compound; symmetry; system; method; remark; result
fivefold-coordinated site on ScF3(100); -; ligand transfer F* + BBr3 → Br* + BFBr2, which hands Br to a top Sc atom (originally bonded to 5 F), 1.62 nm² supercell; r2SCAN+rVV10; "this method missed its lab check on barriers; a higher saddle may lie on the way; a lower path may exist; the saddle covers only a later part of the step; the saddle covers only part of the step"; energy barrier of the back reaction from the adsorbed products 0.95 eV
bond-breaking step that turns adsorbed CH2N into adsorbed HCN plus hydrogen adatom on Co/Si-terminated CoSi2(110); -; -; harmonic transition-state theory on optB88-vdW//rev-vdW-DF2; the same calculation in rev-vdW-DF2 missed its lab check on barriers; "log10 of the forward rate constant in s⁻¹ at 200 °C 1.7; log10 of the forward rate constant in s⁻¹ at 300 °C 3.6; log10 of the forward rate constant in s⁻¹ at 400 °C 5.0; common logarithm of the rate constant of the back reaction in s⁻¹ per site, at 300 °C and unit coverages 7.6"
clean GaAs (110) facet; -; "reaction AsH3(g) → AsH2* + H* (dissociative adsorption; AsH2 goes to the Ga atom and H to the Bi atom) at two bonded surface atoms (bare Ga and bare Bi), 1.35 nm² supercell"; r2SCAN+rVV10; this method missed its lab check on barriers; "activation barrier from the adsorbed state 1.05 eV; transition state energy with respect to the isolated reactants 0.40 eV; Ea,rev 0.50 eV"
pristine (-111) facet of m-ZrO2; -; "surface Zr atom (bonded to 6 O, and to O of the adsorbate; 1.4 Å below the adsorbate-free surface's top heavy atom; one of 3 alike) beside intact adsorbed dicobalt hexacarbonyl tert-butylacetylene, adsorbate coverage of 0.75 per nm²"; HSE06 ΔSCF on r2SCAN+rVV10 geometries; "its lab check passed, but had no case like this; its calibration, in a metal, may not carry over; at best metastable, as a reacted form is lower; less sure, as electrons probably drifted into a level that the hole pulls down; less sure for a transition metal in a compound"; Zr 3d5/2 core ionization energy (relative to the vacuum level of the surface with no adsorbate, calibrated using one experimental peak) 186.83 eV
product complex of the gas-phase ligand exchange Sb(N(CH3)2)3 + Al(CH3)3 → Sb(N(CH3)2)2(CH3) + Al(N(CH3)2)(CH3)2; -; in the singlet electronic state; ωB97M-V//ωB97X-D3(BJ); not checked against measurements; relative enthalpy ΔH at 298 K (isolated reactants taken as zero) -197.1 kJ/mol
W2N; I41/amd, no. 141; freestanding 0.21-nm-thick (100)-oriented thin film, 1 monolayer; PBEsol on rescaled r2SCAN geometries; this method missed its lab check on elements' work functions; work function 4.79 eV
a-In-Zn-O (cation ratio In:Zn = 2:1); -; Zn atom (bonded to 4 O at 1.91 to 2.18 Å), quenched, defect-free, sample ID 5; LAK on r2SCAN geometries; "such values missed their lab check; a learned potential made the glass"; ⁶⁷Zn quadrupolar coupling constant C_Q 28.5 MHz
monoclinic HfO2; P21/c, no. 14; Si_Hf–Ta_Hf, charge 0, spin 1/2, about C1 symmetry, nucleus: O with 1 Ta at 2.04 Å and 2 Hf at 2.10 to 2.14 Å, 2.77 Å from the atom with the most spin; r2SCAN on HSE06 geometries; in a test radical the isotropic part was over 25% off the all-electron value; "a_iso(¹⁷O) -44.1 MHz; A_dip(¹⁷O) (A∥ = A_iso + 2A_dip) -3.38 MHz"
amorphous InGaZnO4 with 6.9 OH per nm²; -; "band of the Ga-O stretch of O bonded to Ga and Mo (mixed with the Mo-O stretch of O bonded to Ga and Mo; the higher in wavenumber of 2 such; one mode per cell) at the reacting site after the step O-H* + O-MoO2Cl* → (O)2MoO2* + HCl (earlier: MoO2Cl2 binds at O-H and loses Cl as HCl), 1.2 nm² cell"; PBEsol; "one small patch, and a learned potential made the glass; the product may have lower forms"; average length of the bonds undergoing the stretching vibration 1.825 angstrom
surface reaction MoOCl4_ad → MoCl4_ad + O_ad on Si-terminated Mo3Si(110) in the presence of 14.8 coadsorbed H per nm²; -; supercell area of 1.35 nm²; harmonic transition-state theory on r2SCAN+rVV10//rev-vdW-DF2; "the same calculation in rev-vdW-DF2 missed its lab check on clean surfaces' barriers; the layer rearranges into a higher form than its reference, and a lower one may exist; it may split as it lands; the saddle has no imaginary mode on a rigid slab; the saddle is mainly another motion than the bond's breaking; may be too fast, as any rise to the separated fragments isn't counted"; "log10 of the forward rate constant in s⁻¹ at 200 °C 3.7; log10 of the forward rate constant in s⁻¹ at 300 °C 5.2; log10 of the forward rate constant in s⁻¹ at 400 °C 6.2"
amorphous phase of In-Ga-Zn-O with 1:3:6 cation stoichiometry; -; "Zn atom (bonded to 4 O; 3.49 Å from the defect) at an O vacancy (charge +2; the missing O was bonded to 2 Ga and 1 Zn; nearest metals Ga at 2.0 Å, Zn at 2.5 Å, Zn at 3.1 Å, Ga at 3.2 Å and Zn at 3.4 Å)"; r2SCAN; "not checked against measurements; a learned potential made the glass; includes a lasting rearrangement of the glass; without the cell's charged background, about 0.2 eV higher per unit of positive charge; with the core hole its sign may differ"; "initial-state Zn 1s core-level binding energy shift relative to the Zn average in the defect-free film 0.10 eV; initial-state ΔBE(Zn 1s) vs. the same atom without the defect 0.08 eV"
wet-etch intermediate for aqueous cleavage of the Si-O bond in Si(OSiH3)2(CH3)-OSiH3, a cluster model of carbon-doped oxide low-k, by H2F3⁻; -; "3 further explicit waters, etchant at 1 mol/L, associative path; at this point: adduct"; ωB97M-V/SMD//B3LYP-D4; -; "Wiberg bond order (WBO) of the silicon–oxygen bond to the leaving group 0.67; bond order (Wiberg) of the new Si–F linkage 0.39"
rock salt MgO; -; Al_Mg–B_Mg, charge +1, spin 1/2, about Cs symmetry, nucleus: O with 1 Al at 1.91 Å and 4 Mg at 1.99 to 2.17 Å, 2.76 Å from the atom with the most spin, mean of 2 alike; DD-PBE0 on HSE06 geometries; the sign means little, as η is near 1; quadrupolar coupling constant χ of oxygen-17 -2.61 MHz
[Pb(C2H4NO2)2](aq); -; "distorted seesaw, singlet, ligand bound by 2 amine N and 2 carboxyl O; ligand, in any protonation state: glycinate"; B3LYP-D4/C-PCM with no outer waters; -; "bond length r(Pb–O) to the ligand's carboxyl group 2.487 angstrom; distance from the Pb center to the coordinated amine nitrogen 2.491 angstrom"
AlN:O in the held-flat layered hexagonal structure, O on 6.25% of anion sites, compensating cation vacancies on 2.08% of cation sites; -; clamped to the wurtzite phase's (0001) plane at 0% biaxial strain, Al47N45O3 cell; r2SCAN; not checked against measurements; "unit-cell dimension a 3.108 angstrom; c-axis lattice parameter 4.393 angstrom"
glassy Ga2O3; -; "O atom (bonded to 3 Ga; 2.92 Å from the defect) at an O vacancy (charge +2; the missing O was bonded to 3 Ga; nearest metals Ga at 1.6 Å, Ga at 2.0 Å, Ga at 2.1 Å, Ga at 3.6 Å and Ga at 3.6 Å)"; r2SCAN; "not checked against measurements; a learned potential made the glass; includes a lasting rearrangement of the glass; without the cell's charged background, about 0.2 eV higher per unit of positive charge; with the core hole its sign may differ"; "initial-state O 1s core-level binding energy shift relative to the O average in the defect-free film 0.95 eV; initial-state ΔBE(O 1s) vs. the same atom without the defect -0.09 eV"
a-Ga-Zn-O (cation ratio Ga:Zn = 2:1); -; "Ga atom (bonded to 4 O; 3.70 Å from the defect) at an O vacancy holding one H (charge +1; as H on metal; the missing O was bonded to 2 Ga and 2 Zn; nearest metals Ga at 2.2 Å, Zn at 2.4 Å, Ga at 2.4 Å, Zn at 2.6 Å and Ga at 3.5 Å)"; HSE06 on r2SCAN geometries; "such values missed their lab check; a learned potential made the glass; the sign means little, as η is near 1"; ⁷¹Ga NMR quadrupolar coupling parameter C_Q 14.3 MHz
Si; Fd-3m, no. 227; substitutional Ag on the Si site at the 90° Shockley partial dislocation, Burgers vector 1/6⟨112⟩, line along ⟨110⟩, glide plane (111), core structure: glide set, with the double-period reconstruction, one defect per 15.4 Å of line; r2SCAN; this method missed its lab check; "binding energy to the dislocation (positive = attractive) at a Fermi level 0.07 eV above the VBM 1.14 eV; binding energy to the dislocation (positive = attractive) at a Fermi level 0.59 eV above the VBM 1.48 eV"
CH2OH on CH2CHCH2-precovered Ir(111) (2.9 CH2CHCH2/nm²); -; supercell area of 1.03 nm²; rev-vdW-DF2; -; "d_min(C–Ir), adsorbate C to surface Ir 2.09 angstrom; d_min(O–Ir), adsorbate O to surface Ir 2.28 angstrom; C–H bond length in the adsorbate 1.10 angstrom; C–O bond length in the adsorbate 1.49 angstrom; O–H bond length in the adsorbate 0.98 angstrom"
fluorinated rutile SnO2(110), with 9.3 F per nm²; -; reaction Sn* + 4 F* + 4 Ga(NMe2)3(g) → Sn vacancy + Sn(NMe2)4(g) + 4 GaF(NMe2)2(g) at a top Sn atom (originally bonded to 5 O and 1 F), 1.29 nm² cell; r2SCAN+rVV10; "this method missed its lab check on which materials etch; sensitive to the slab's thickness"; energy of the overall reaction per atom removed 5.40 eV
amorphous In-Ga-Zn oxide (In:Ga:Zn = 1:4:1); -; "Zn atom (bonded to 4 O; 2.94 Å from the defect) at an O vacancy holding two H (charge 0; as two H on metals; the missing O was bonded to 1 In, 1 Ga and 1 Zn; nearest metals Zn at 2.1 Å, Ga at 2.2 Å, In at 2.6 Å, Ga at 2.8 Å and Zn at 3.1 Å)"; HSE06 on r2SCAN geometries; "such values missed their lab check; a learned potential made the glass"; ⁶⁷Zn quadrupolar coupling constant C_Q 9.7 MHz
ZrSiO4; I41/amd; La on Zr's site next to interstitial H, charge +2, spin 1, about C1 symmetry, nucleus: O with 1 Si at 1.66 Å and 2 Zr at 2.23 to 2.31 Å, 7.93 Å from the atom with the most spin; HSE06; the defect's images may have set the spin's place; "oxygen-17 hyperfine interaction tensor eigenvalue closest to zero 3.00 MHz; principal component of A(¹⁷O) with the second-largest magnitude 3.83 MHz; oxygen-17 hyperfine interaction tensor eigenvalue farthest from zero -96.6 MHz; core spin-polarisation contribution to A_iso(¹⁷O) 28.2 MHz"
α-cristobalite SiO2(101) with 4.9 single silanols per nm²; -; band of the O-H stretch of OH bonded to Hf and Si (one mode per cell) at the reacting site after the step O-H* + Hf(OEt)4 → O-Hf(OEt)3* + EtOH, 1.6 nm² cell; PBEsol; "such values missed their lab check in r2SCAN+rVV10; the product may have lower forms"; harmonic vibrational frequency 3485 cm^-1
IrAl; Pm-3m, no. 221; vacancy-mediated migration of palladium, on the Al sublattice, in a pair with one Al vacancy; RPBE on r2SCAN geometries; "not checked against measurements; activation energies built on it missed their lab check"; "migration energy for three-dimensional diffusion 2.96 eV; maximum saddle-point energy of the dopant-moving jumps, with the lowest dopant–vacancy pair as zero 2.96 eV"